Simulation summary

Compound & Symmetry & Functional & Result \\
\hline
Ba2PdPH & No. 11 & PET-OMAD-S (machine-learned potential) & Hill shear modulus 17.90 GPa; polycrystalline Young's modulus (Hill) 45.22 GPa; Poisson's ratio from the Hill-averaged bulk and shear moduli 0.263; polycrystalline longitudinal sound velocity 3.173 km s⁻¹; polycrystalline transverse sound velocity 1.800 km s⁻¹; Debye temperature ΘD from the average sound velocity 204.3 K \\
Zr3Ti2Ir3 & No. 193 & MACE-MPA-0 (machine-learned potential) & Hill shear modulus 49.52 GPa; polycrystalline Young's modulus (Hill) 133.3 GPa; elastic constant C11 212.5 GPa; elastic constant C12 130.7 GPa; elastic constant C13 93.11 GPa; elastic constant C33 238.3 GPa \\
MgZn2S3 & No. 36 & GGA-PBEsol & Hill shear modulus 26.37 GPa; polycrystalline Young's modulus (Hill) 70.43 GPa; Poisson's ratio from the Hill-averaged bulk and shear moduli 0.336; polycrystalline longitudinal sound velocity 5.578 km s⁻¹; polycrystalline transverse sound velocity 2.775 km s⁻¹; Debye temperature ΘD from the average sound velocity 339.8 K \\
CoNi4Ag3 & No. 65 & GGA-PBEsol & Hill shear modulus 61.20 GPa; polycrystalline Young's modulus (Hill) 164.2 GPa; maximum zone-centre vibrational frequency of the computational cell 255.7 1/cm; Poisson's ratio from the Hill-averaged bulk and shear moduli 0.341; polycrystalline longitudinal sound velocity 5.030 km s⁻¹; polycrystalline transverse sound velocity 2.469 km s⁻¹ \\